With DFT-PBEsol, we obtain for a neutral V_Se center (site 4 of 4) in SnGe4SSe4 (#8) (30-atom host supercell) an average outward relaxation of the first-neighbor shell around the defect of -0.386 Å and a max. displacement of host atoms of 0.552 Å.
Calculations on a neutral V_Pt center in MgPt2Si2 (#12) (30-atom host supercell) with DFT-r2SCAN yield an average outward relaxation of the first-neighbor shell around the defect of 0.007 Å and a max. displacement of host atoms of 0.495 Å.
Calculations on a neutral Mg_Cu center (site 1 of 3) in Mg4RhCu3 (#123) (32-atom host supercell) with DFT-r2SCAN yield an average outward relaxation of the first-neighbor shell around the defect of 0.096 Å and a max. displacement of host atoms of 0.096 Å.
Calculations on a neutral Cr vacancy (next to 4 Cr and 4 V) in VCr3 (Cmcm) (32-atom cell) with DFT-r2SCAN yield an average outward relaxation of the first-neighbor shell around the defect of -0.044 Å and a max. displacement of host atoms of 0.110 Å.